Simulation summary

(CH3)2NNH2* → CH3N(CH2)NH2* + H* on Cp-precovered Ir(111) (1.9 Cp/nm²), surface cell area 1.61 nm² by optB88-vdW//rev-vdW-DF2 (remark: the same calculation in rev-vdW-DF2 missed its lab check on clean surfaces' barriers; the layer has a lower arrangement that the search missed; any barrier to entering the layer is left out) → E_TS relative to the gas-phase reactant -0.53 eV
m-O2Zr, point defect La_{Zr}, charge +2, spin 3/2, about C1 symmetry, nucleus: O with 3 Zr at 2.09 to 2.27 Å and 1 O at 2.31 Å, 8.04 Å from the atom with the most spin by HSE06 (remark: a lower, rearranged state exists) → ¹⁷O HFC principal value A_ii (lowest in magnitude) 3.84 MHz, intermediate-magnitude principal value of the ¹⁷O hyperfine tensor 4.33 MHz, principal component of A(¹⁷O) with the largest absolute value -63.2 MHz, core contribution to the ¹⁷O Fermi contact term 19.4 MHz
elementary step HfNCl3* + H* → HfNCl2* + HCl* on Hf/N-terminated HfN(100) by harmonic transition-state theory on RPBE//rev-vdW-DF2 (remark: freeing the products takes more than this barrier; a much lower path may exist; the path's real top is probably higher; only an estimate, as no saddle converged; a reactant or product has no intact minimum) → log10 of the forward rate constant in site⁻¹ s⁻¹ at 200 °C and unit coverages -16.6, log10 of the forward rate constant in site⁻¹ s⁻¹ at 300 °C and unit coverages -11.4, log10 of the forward rate constant in site⁻¹ s⁻¹ at 400 °C and unit coverages -7.7
Ge (space group Fd-3m), substitutional S on the Ge site at the Lomer dislocation core, Burgers vector 1/2⟨110⟩, line along ⟨110⟩, glide plane (001), core structure: 5/7 ring, one defect per 16.1 Å of line by HSE06 on r2SCAN geometries (remark: the same calculation in r2SCAN missed its lab check in Si; may be much too strong, as the cell's other dislocations add to the shear; an electronic state is unsure; the crystal between the cell's cores is strongly sheared) → binding energy to the dislocation in charge state +2 (positive = attractive) 1.08 eV, binding energy to the dislocation in charge state 0 (positive = attractive) 1.41 eV
GaSb, Te_{Sb}–Si_{Sb}, charge 0, Cs symmetry, local vibrational mode: the highest of 3 by r2SCAN → proportion of the vibrational mode's kinetic energy localised on the silicon of the defect 0.80, squared amplitude of the normalized mass-weighted eigenvector on a Ga atom 2.42 Å from the defect Si 0.10, kinetic energy fraction of the mode localized on the larger contributor of the 2 Ga neighbors at 2.43 Å from the defect Si 0.04, kinetic energy fraction of the mode localized on the smaller contributor of the 2 Ga neighbors at 2.43 Å from the defect Si 0.04, angular deviation from ⟨100⟩ of the motion of the silicon atom in the defect 15 degrees
hydroxylated (0001) slab of hexagonal La2O3 (OH coverage: 10.0 nm⁻²), surface O atom (bonded to H and 2 La, and to Al of the adsorbate; 0.2 Å above the adsorbate-free surface's top heavy atom) beside the adsorbed product of the step O-AlCl2* + H2O → O-AlCl(OH)* + HCl (earlier: AlCl3 monomer binds at O-H and loses Cl as HCl), θ = 0.83 nm⁻² by r2SCAN on r2SCAN+rVV10 geometries (remark: one of several forms of this termination; the surface is metastable, as it has a lower form; the product may have lower forms; a little less sure, as it converged slowly) → Bader charge of O with the core hole (hole charge included) -0.88 e
molybdenite (MoS2) (space group P63/mmc), point defect Ru_{i} by DD-RSH-CAM (remark: a lower state may be missing; a charge may not be stable; this method missed its lab check on levels) → classical barrier for nonradiative electron capture in the +1 charge state 0.80 eV, emission maximum assuming radiative electron capture by a center of charge +1 0.67 eV
Pt (space group Fm-3m), substitutional Mg on the Pt site at the 1/2⟨110⟩ 60° dislocation, slip vector 1/2⟨110⟩ on (111), line sense along ⟨110⟩, one defect per 8.3 Å of dislocation length by PBEsol (remark: the same calculation in r2SCAN missed its lab check in other metals) → E_b to the dislocation, positive if attractive 0.08 eV
HfO2 (space group Pca21), C on O's site next to C on O's site, charge -1, spin 1/2, on the O site with 4 Hf at a mean 2.18 Å and the O site with 4 Hf at a mean 2.18 Å, about C1 symmetry, nucleus: O with 4 Hf at 2.12 to 2.22 Å, 2.83 Å from the atom with the most spin by r2SCAN on HSE06 geometries (remark: the electron may be partly the host's own; in a test radical the isotropic part was over 25% off the all-electron value) → isotropic ¹⁷O hyperfine constant A_iso -7.05 MHz, ¹⁷O anisotropic hfi parameter (A∥ − a)/2 -1.74 MHz
clean Al(111), ordered monolayer of the carboxylic acid C7H5F9O2 (R-COOH → RCOO* + ½ H2, R = 1H,1H,2H,2H-perfluorohexyl), packing density 3.63 molecules/nm², 1 per supercell by BEEF-vdW on rev-vdW-DF2 geometries (remark: not checked against measurements; a thicker slab binds a little more weakly) → average reaction energy per adsorbate (uncoated surface and gas as reference, negative = favourable) -2.19 eV
clean adatom/rest-atom reconstructed Si(111)-(2×2) after uptake of 7.8 HCl/nm², 1.53 nm² surface cell by r2SCAN+rVV10 (remark: a rebuilt layer, which a real surface needn't reach) → mean Bader charge before the modification (lifted surface Si bonded to 2 Cl and 1 H of the added atoms) -0.49 e, mean Bader charge after the modification (lifted surface Si bonded to 2 Cl and 1 H of the added atoms) 2.07 e, mean length of the intact back bonds to Si before the modification (lifted surface Si bonded to 2 Cl and 1 H of the added atoms) 2.389 Å, mean length of the intact back bonds to Si after the modification (lifted surface Si bonded to 2 Cl and 1 H of the added atoms) 2.368 Å
alpha-Al2O3 (space group R-3c), La_{Al}–C_{O}, charge -1, spin 1/2, about C1 symmetry, nucleus: Al with 5 O at 1.88 to 2.06 Å and 1 C at 1.89 Å, 1.89 Å from the atom with the most spin by HSE06 → ²⁷Al quadrupolar coupling constant -15.7 MHz, asymmetry of the EFG tensor 0.19, spin density integrated over the atom's Voronoi cell 0.011 electrons, spin-up minus spin-down s occupation in the atom's PAW sphere -0.004 electrons, p-projected spin magnetization within the atom's PAW sphere -0.001 electrons, d-projected spin magnetization within the atom's PAW sphere 0.005 electrons
half-monolayer (2×1) phase of O in triply coordinated sites on Mo(110), C atom (in C2H6N; bonded to 3 H and N; one of 2 alike) of reacted HfCp(NMe2)3 (split into C9H17HfN2 (on Mo and O) and C2H6N (on Mo)), θ = 0.89 nm⁻² by RPBE ΔSCF on r2SCAN+rVV10 geometries (remark: not checked against measurements; other products may be lower) → C 1s CLS (ref.: C bonded to 3 H and N in HfCp(NMe2)3 gas, WF of adsorbate-free surface added) -0.54 eV
one adsorbed Au atom on a (110)-oriented W substrate compressed by 1.5% along both in-plane directions by PBEsol (remark: not checked against measurements) → adatom migration barrier for hopping in the most favourable direction 0.255 eV
α-PbO2-type TiO2 with 1 V for Ti and 1 N for O in 16 formula units, lowest arrangement found, stress-free by HSE06 on r2SCAN+rVV10 geometries (remark: the same calculation in r2SCAN+rVV10 missed its lab check; these methods wrongly put other TiO2 phases below rutile; the α-PbO2-type cell's phonons weren't tested) → energy with the rutile phase taken as zero -1.0 meV per formula unit
amorphous Si3N4 slab bearing 4.3 NH2 and 4.3 NH per square nanometer of surface, band of the N-H stretch of NH bonded to Hf and Si (one mode per cell) at the reacting site after the step N-H* + Hf(NMe2)4 → N-Hf(NMe2)3* + HNMe2, cell area 1.2 nm² by r2SCAN+rVV10 (remark: not checked against measurements; one small patch, and a learned potential made the glass; the product may have lower forms) → absolute IR intensity A per cell (E-field perpendicular to the surface) 0.6 km/mol
non-crystalline In–Ga–Zn oxide with [In]:[Ga]:[Zn] = 10:1:1, In atom (bonded to 5 O and 1 H; to 5 O without the defect; 2.08 Å from the defect) at an O vacancy holding two H (charge 0; as two H on metals; the missing O was bonded to 2 Ga and 1 Zn; nearest metals Ga at 1.6 Å, Ga at 2.1 Å, Zn at 2.1 Å, Ga at 3.2 Å and In at 3.5 Å) by r2SCAN (remark: such values missed their lab check, which had only other elements; a learned potential made the glass; includes a lasting rearrangement of the glass) → C_Q(¹¹⁵In) -226 MHz, asymmetry η_Q of the quadrupole coupling tensor 0.43
GaP, point defect Pt_{Ga}, charge -2, spin 1/2, about Cs symmetry, nucleus: P with 4 Ga at 2.36 to 2.38 Å, 6.03 Å from the atom with the most spin by r2SCAN on HSE06 geometries → spin density integrated over the atom's Voronoi cell 0.016 electrons
rhombohedral BaO3Ti (space group R3m), point defect Ni_{Ba} by HSE06 (remark: less sure for a partly filled d or f shell; a charge may not be stable; the carriers may be the host's own; the host's gap is unsure; this method missed its lab check) → (-/2-) CTL above the VBM 3.88 eV, (-/2-) CTL below the CBM 0.28 eV
interstitially incorporated La in amorphous Hf41Si11N48, largest-void insertion with ionic relaxation, mean of the per-site values by r2SCAN (remark: a learned potential made the glass) → QTAIM charge of La at the saddle point of the hop with the smallest migration barrier 1.52 e, Bader volume of La at the saddle point of the lowest-barrier hop 20.8 Å3, μ(La) at the saddle point, lowest-barrier hop 0.1 Bohr magnetons, nearest-neighbor distance of La at the saddle point of the lowest-barrier hop 2.39 Å
an O vacancy near the interface of Al-doped HfO2/SiO2 on Si(001), 0.8 Å into the amorphous SiO2 from interface 2, the first interface of SiO2 with HfO2, total charge +1, reaction: among the atoms of Si-H-Si, a step that breaks Si-H, O-Si and Hf-O and forms Si-Si, O-Hf, O-Hf, O-H, O-Hf and O-Al by r2SCAN + transition-state theory with a kT/h prefactor (remark: one path at one site in one model; a more direct path may be much lower; the start differs between HSE06 and r2SCAN; not checked against measurements) → log₁₀ of the forward reaction rate (s⁻¹) including zero-point energy at 125 °C -10.1, log₁₀ of the forward reaction rate (s⁻¹) including zero-point energy at 400 °C -0.5
AlRu (space group Pm-3m), Hf randomly substituted for Al, defect-to-lattice-site ratio 11.8:100, corresponding to 24% of the aluminum positions by LDA on PBEsol geometries → g(E_F), electronic density of states per atom at the Fermi level 0.77 states/(eV atom)
a-Ga-Zn-O (cation ratio Ga:Zn = 2:1), O atom (bonded to 1 Ga and 2 Zn; 3.06 Å from the defect) at an O vacancy holding one H (charge +1; as H on metal; the missing O was bonded to 2 Ga and 1 Zn; nearest metals Zn at 1.9 Å, Ga at 2.0 Å, Ga at 2.5 Å, Ga at 3.1 Å and Ga at 3.2 Å) by HSE06 on r2SCAN geometries (remark: such values missed their lab check; a learned potential made the glass) → ¹⁷O quadrupolar coupling constant C_Q 5.68 MHz
charge-compensated La-doped tetragonal ZrO2 (P42/nmc) with La on 6.25% of cation sites and vacancies on 1.56% of O sites, film constrained in plane to the (111) net of the polar phase, biaxially strained by 0%, own lowest-energy orientation, alloy modeled by one Zr30La2O63 SQS by r2SCAN+rVV10 (remark: this method missed its lab check) → film energy relative to the polar orthorhombic phase (Pca2_1) film 1.4 meV per formula unit